A surface Si atom (bonded to 4 O, and to O of the adsorbate; 1.5 Å below the adsorbate-free surface's top heavy atom) beside intact adsorbed Si(OEt)4 on dried amorphous SiO₂ surface with strained, exposed Si and a free OH density of 1.4 nm⁻² (adsorbed at a surface density of 0.69 × 10¹⁴ per cm²) was studied in r²SCAN on r²SCAN+rVV10 geometries (remark: one small patch, and a learned potential made the glass; the surface is metastable, as it has a lower form; at best metastable, as a reacted form is lower), where its net Bader charge of the silicon atom in the ground state equals 3.23 e and its final-state partial charge on Si from Bader analysis, including the charge of the core hole equals 3.36 e. Within HSE06, Sb on Ge's site next to a vacancy of Ge in diamond-cubic Ge [Fd-3m] (at the measured lattice, charge 0, spin 1/2, about Cs symmetry, nucleus: Ge with 3 Ge at 2.47 Å, with the most spin) (remark: the isotropic part lacks core polarization) is found to have a germanium-73 hyperfine tensor eigenvalue closest to zero of -150 MHz, a ⁷³Ge hyperfine principal value A_2 (ordered by magnitude) of -150 MHz and a ⁷³Ge A-tensor eigenvalue of largest magnitude of -210 MHz. wurtzite CdS (P6₃mc) containing 1.2×10²¹ cm⁻³ of I on the S site (6.25% substitution) (periodic doping, neutral charge state, lattice vectors held at pristine r2SCAN+rVV10 values, SOC off) was studied in LAK on r²SCAN geometries (remark: not checked against measurements), where its electron Fermi energy (E_F − E_c) from the unperturbed host band structure at the same carrier concentration equals 1.285 eV and its density of states at the Fermi energy for a rigid-band model of the pristine host with equal electron density equals 2.3e+21 per eV per cm³. Within r²SCAN with HSE06 band edges, the point defect Sb_{As} in ordered Ga₀.₈₇₅Al₀.₁₂₅As [F-43m] (ordered alloy, 16e Wyckoff site, 4-fold Ga coordination, average bond length 2.46 Å) is found to have a sole stable charge state of 0.00 e. the reactant complex of the gas-phase protolysis Ru(CH3)Cp(CO)2 + HCOOH → Ru(HCOO)(CH3)(CO)2 + CpH (2S+1 = 1) was studied in r²SCAN-D4//ωB97X-D3(BJ) (remark: not checked against measurements), where its ΔH_298 with respect to the isolated reactants equals -24.2 kJ/mol. Within RPBE on rescaled r²SCAN geometries, the point defect Sᵢ in Ru [P6₃/mmc] (S absorbed from S₂ gas into its preferred site, coordinated to 6 Ru) (remark: not checked against measurements; the small cell strains the interstitial, raising its energy) is found to have an energy of solution ΔE_sol (ZPE not included) of 3.37 eV and a solution energy including r2SCAN zero-point energy of 3.43 eV. the reaction Mo(C₆H₆)₂(g) + 2 SiH₃CH₃(g) → MoSi₂(s) + 7 C₂H₂(g) + 5 H₂(g), per Mo(C₆H₆)₂ consumed was studied in optB88-vdW//rev-vdW-DF2 (remark: this method missed its lab check, putting depositions too far uphill), where its electronic contribution to the reaction energy equals 15.02 eV, its reaction Gibbs energy at 200 °C with all gaseous species at partial pressures of 1 bar equals 7.63 eV, its reaction Gibbs energy at 300 °C with all gaseous species at partial pressures of 1 bar equals 6.30 eV and its reaction Gibbs energy at 400 °C with all gaseous species at partial pressures of 1 bar equals 4.96 eV. the reactant complex of the gas-phase abstraction Cu(acac)2 + Cl → Cu(CH3C(O)CHC(CH2)O)(acac) + HCl (triplet; acac: acetylacetonate) was studied in ωB97X-D3(BJ), where its d(C–H) for the bond broken by the reaction equals 1.10 Å, its MBO of the C–H bond that breaks in the reaction equals 0.94, its r_Cl–H (bond formed during the reaction) equals 3.59 Å and its MBO(Cl–H) for the bond formed during the reaction equals 0.00. C migration by the interstitial mechanism in Os [P63/mmc] (in the fastest direction, along [001], under 1 bar each of CH4 and H2, as if the solution stayed dilute and no compound formed) was studied in RPBE + harmonic transition-state theory on rescaled r²SCAN geometries and vibrations (remark: the same calculation in r2SCAN missed its lab check on diffusivities), where its log₁₀ of the permeability Φ (atoms m⁻¹ s⁻¹) at 100 °C equals -44.8, its log₁₀ of the permeability Φ (atoms m⁻¹ s⁻¹) at 400 °C equals -12.6 and its log₁₀ of the permeability Φ (atoms m⁻¹ s⁻¹) at 800 °C equals 2.6. Within LC-ωPBE-D3(BJ)/SMD//B3LYP-D4 with no outer waters and a literature proton hydration energy, the acid–base equilibrium [Co(C₂H₇NO)(H₂O)₄]³⁺ ⇌ H⁺ + [Co(C₂H₆NO)(H₂O)₄]²⁺ in aqueous medium (ligand, in any protonation state: ethanolamine) (remark: the same calculation in ωB97M-V/SMD missed its lab check; the method's mean absolute error on like measurements is 4.1 log units) is found to have a dissociation constant (pKa, 25 °C) of -3.6. A Ga atom (bonded to 4 O at 1.81 to 1.87 Å) (the highest in coupling of 3 such) in a-InGaZnO (In:Ga:Zn = 1:4:1) (undefected host, quenched structure no. 6) was studied in r²SCAN with semicore states (remark: such values missed their lab check; a learned potential made the glass), where its C_Q(⁷¹Ga) equals -7.6 MHz. Within harmonic transition-state theory on optB88-vdW//rev-vdW-DF2, the step Al(CH₃)₂ClI* → Al(CH₃)ClI* + CH₃* on the θ phase of CuAl₂, (101) facet, Al/Cu-terminated (remark: the same calculation in rev-vdW-DF2 missed its lab check on barriers; an earlier saddle may be higher) is found to have a log10(k_f/s⁻¹) at 200 °C of 5.2, a log10(k_f/s⁻¹) at 300 °C of 6.5, a log10(k_f/s⁻¹) at 400 °C of 7.4 and a log10 of the backward rate constant in site⁻¹ s⁻¹ at 300 °C and unit coverages of 3.6.